* K2Co3V2O8(OH)2 in No. 12: r2SCAN+U rms displacement at 298 K (V, a) 0.080 Å, rms displacement at 298 K (V, b) 0.078 Å, rms displacement at 298 K (V, c) 0.073 Å, rms displacement at 298 K (O, a) 0.099 Å, rms displacement at 298 K (O, b) 0.102 Å, rms displacement at 298 K (O, c) 0.092 Å
* Te2O3F2 in No. 2, free carriers (electrons): HSE06+SOC highest power factor over relaxation time (300 K) 12 ×10¹⁰ W/(m K² s), highest power factor over relaxation time (600 K) 29 ×10¹⁰ W/(m K² s), highest power factor over relaxation time (900 K) 39 ×10¹⁰ W/(m K² s)
* CsNdZnTe3 in No. 63: r2SCAN+rVV10 isochoric specific heat at 298 K 0.202 J/(g K)
* double perovskite Ca2AlNbO6, calculated at 300 K: r2SCAN median free path (heat carriers) 33 nm, median speed (heat carriers) 4.1 km/s, median lifetime (heat carriers) 6.9 ps
* MgHgSeS in No. 160: r2SCAN and r2SCAN+rVV10 (remark: signs depend on the cell's orientation) Pockels coefficient (r22) -8.79 pm/V, Pockels coefficient (r33) 5.50 pm/V, Pockels coefficient (r51) -0.99 pm/V, Pockels coefficient (r13) -0.42 pm/V
* Mo5As4 in No. 87: r2SCAN plasma energy 3.4 eV, root mean square Fermi speed 0.42 ×10⁶ m/s, states of both spins at Fermi level 0.41 per eV per atom, electron phonon coupling lambda 0.43, transport electron phonon coupling 0.49, phonon energy below which half of the transport coupling lies 20 meV
* SrNiTeO6 in No. 149, calculated at 600 K: r2SCAN+U lattice thermal conductivity 5.0 W/(m K), isotopically pure lattice thermal conductivity 5.1 W/(m K), lattice thermal conductivity in 100 nm grains 4.0 W/(m K), lattice thermal diffusivity 1.8 mm²/s, isochoric heat capacity 2.86 MJ/(m³ K), heat capacity weighted anharmonic linewidth percent of frequency 1.7
* CaGe(BO3)2 in No. 148, calculated at 600 K: r2SCAN frequency below which heat is carried in 100 nm grains (50%) 116 cm-1, frequency below which heat is carried in 100 nm grains (90%) 286 cm-1
* gamma-barium pentafluoroaluminate in No. 4, positive charge carriers (holes): r2SCAN+SOC (remark: The holes are so heavy that they may hop rather than move in bands, which the calculation assumes) Seebeck coefficient at 600 K (doping 1e+18 per cm³) 863 μV/K, Seebeck coefficient at 600 K (doping 1e+19 per cm³) 665 μV/K, Seebeck coefficient at 600 K (doping 1e+20 per cm³) 466 μV/K, Seebeck coefficient at 600 K (doping 1e+21 per cm³) 271 μV/K
* BaAl2S4 in P4/nbm: r2SCAN+rVV10 rms displacement at 298 K (Ba, c) 0.138 Å, rms displacement at 298 K (Ba, perpendicular to c) 0.101 Å, rms displacement at 298 K (Al, c) 0.080 Å, rms displacement at 298 K (Al, perpendicular to c) 0.108 Å, rms displacement at 298 K (S, c) 0.094 Å, rms displacement at 298 K (S, perpendicular to c) 0.110 Å
* RbNbTe2 in No. 187: r2SCAN band edge's slope at 300 K (conduction edge at a fixed lattice) -0.27 meV/K, band edge's zero point shift (conduction edge at a fixed lattice) -30 meV, band edge's shift at 300 K (conduction edge at a fixed lattice) -91 meV
* Tl3NbSe4 in No. 217: r2SCAN+rVV10 nearest neighbours (Nb–Se) 2.41 Å, nearest neighbours (Tl–Se) 3.21 Å
* chromium nitride in No. 194, calculated at 300 K: r2SCAN lattice thermal conductivity (a) 78 W/(m K), lattice thermal conductivity (b) 78 W/(m K), lattice thermal conductivity (c) 86 W/(m K); vs experiment: CrN (Fm-3m): thermal conductivity = 12.1 W/(m K); CrN (NaCl type, Fm-3m): thermal conductivity = 11.9 W/(m K)
* AlWO4 in Cmmm: r2SCAN+U net moment 0.0 μB/atom
* SrScO(AsO4) in No. 15, calculated at 300 K: r2SCAN cubic forces at classical thermal displacements percent of harmonic 16, four phonon percent of heat carrying phonons scattering 14, tunnelling percent of conductivity 16
* CrVO4-type TiPO4 in Cmcm, at 300 K: r2SCAN+U frequency below which heat is carried (50%) 104 cm-1, frequency below which heat is carried (90%) 241 cm-1
* SnIr2S5 in No. 10: r2SCAN and r2SCAN+rVV10 static permittivity 12
* α-gallium nitride, positive charge carriers (holes): HSE06+SOC highest power factor over relaxation time (300 K) 13 ×10¹⁰ W/(m K² s), highest power factor over relaxation time (600 K) 38 ×10¹⁰ W/(m K² s), highest power factor over relaxation time (900 K) 65 ×10¹⁰ W/(m K² s)
* Ca6N2Te3 in No. 167: r2SCAN+rVV10 calculated least direct gap 2.43 eV, calculated band gap with spin-orbit coupling 2.32 eV
* SrAlH5 in No. 57, free carriers (electrons): r2SCAN+SOC Seebeck coefficient at 900 K (doping 1e+18 per cm³) -611 μV/K, Seebeck coefficient at 900 K (doping 1e+19 per cm³) -413 μV/K, Seebeck coefficient at 900 K (doping 1e+20 per cm³) -223 μV/K, Seebeck coefficient at 900 K (doping 1e+21 per cm³) -78 μV/K
* Sr2CoMoO6 in No. 2: r2SCAN+U (remark: without LO-TO splitting) top optical phonon 803 cm-1
* strontium hexahydroxocuprate(II) in No. 14: r2SCAN net moment 0.0 μB/atom
* MoTeSe in No. 160, calculated at 300 K: r2SCAN+rVV10 median speed (heat carriers along the worst direction) 1.1 km/s, median lifetime (heat carriers along the worst direction) 110 ps
* indium titanate in No. 62: r2SCAN mean linear thermal expansion (1000 K) 8.2 ppm/K, mean linear thermal expansion (1300 K) 8.3 ppm/K
* BaSr2(PO4)2 in R-3m: r2SCAN highest polar longitudinal frequency 1108 cm-1
* Cu2ZnSiTe2Se2 in No. 42: r2SCAN (remark: signs depend on the cell's orientation) piezoelectric stress coefficient (e15) 0.09 C/m², piezoelectric stress coefficient (e24) -0.04 C/m², piezoelectric stress coefficient (e31) 0.11 C/m², piezoelectric stress coefficient (e32) -0.08 C/m², piezoelectric stress coefficient (e33) 0.04 C/m²
* BaIn2O4 in No. 11, calculated at 300 K: r2SCAN frequency below which heat is carried (50%) 55 cm-1, frequency below which heat is carried (90%) 179 cm-1
* barium zinc oxysulfide in No. 63: r2SCAN energy above hull 0.0 meV/atom, cohesive energy 4.38 eV/atom, density 5.33 g/cm³
* SrRuIrO6 in P312: r2SCAN and HSE06 elastic constant (C11) 225 GPa, elastic constant (C12) 135 GPa, elastic constant (C13) 60.8 GPa, elastic constant (C33) 94.3 GPa, elastic constant (C44) 38.0 GPa, elastic constant (C15) -13.0 GPa
* CuInTe2 in I-42d, at 300 K: r2SCAN+rVV10 cubic forces at classical thermal displacements percent of harmonic 22, four phonon percent of heat carrying phonons scattering 18, tunnelling percent of conductivity 2
* BaGaSnH in No. 156: r2SCAN highest polar longitudinal frequency 1292 cm-1
* Ta5Sb4 in No. 87: PBEsol+SOC phonon-limited resistivity at 300 K 52 μΩ cm